formula	space group	method	result
monoclinic KNa2ZrF8	P2/m	r2SCAN	electron mass (along a) 11 m_e
rhombohedral CuSe3I	R-3m	r2SCAN+rVV10	quadrupole coupling size (I) 249 MHz; highest NQR line (I) 69.6 MHz
rhombohedral Ca6Rh5O15	R32	r2SCAN	largest spin moment within a sphere 0.53 μB
La2NiPt4Sn3	P-4m2	r2SCAN	nearest neighbours (Pt–Sn) 2.60 Å; nearest neighbours (Ni–Pt) 2.62 Å; nearest neighbours (La–Pt) 3.38 Å
tetragonal Ti2Pt9Al	P4/mmm	r2SCAN	calculated band gap with spin-orbit coupling 0.00 eV
trigonal PbHgPaBr6	P-31c	r2SCAN+rVV10	energy of formation -1.20 eV/atom
monoclinic Mg(VO)2(PO4)2	P21/c	r2SCAN+U	electron density of states mass 7.5 m_e; effective density of conduction states at 300 K 5.1e+20 per cm³; distance to the next conduction band of its spin 0.04 eV; hole mass 31 m_e; hole density of states mass 26 m_e; effective density of valence states at 300 K 3.3e+21 per cm³
cubic Ra2CmSbO6	Fm-3m	r2SCAN	mean Bader charge (Ra) 1.62 e; mean Bader charge (Cm) 2.08 e; mean Bader charge (Sb) 3.01 e; mean Bader charge (O) -1.39 e